- mercury zinc cadmium sulfide (HgZn$_{2}$CdS$_{4}$) in No. 6: DFT-PBEsol (remark: doubtful) ε$_{s}$ 12
- HI$_{2}$K in No. 140: DFT-PBEsol ε$_{s}$ 9
- scandium gallium aluminum nitride (Sc$_{2}$GaAl$_{2}$N$_{5}$) in No. 166: r²SCAN+D3(BJ) ε$_{s}$ 31
- GeO$_{12}$SnW$_{2}$Zn$_{2}$ in No. 147: DFT-PBEsol ε$_{s}$ 29
- magnesium thallium zinc fluoride (MgTl$_{2}$ZnF$_{6}$) in No. 123: DFT-PBEsol ε$_{s}$ 19
- sodium lithium rhodium sulfide (NaLi$_{2}$Rh$_{3}$S$_{6}$) in No. 148: DFT-PBEsol (remark: doubtful) ε$_{s}$ 18
- rock-salt MgSe in Fm-3m: DFT-PBEsol ε$_{s}$ 17
- AlB$_{2}$LaO$_{6}$ in No. 148: r²SCAN+D4 ε$_{s}$ 15